DFT results

TiV2Ru (F-43m), at 9 GPa | GGA-PBEsol | cell volume per atom 13.0 Å^3/atom
InAl3Sb4 (Cm, no. 8) | HSE | cell volume per atom 30.7 Å^3/atom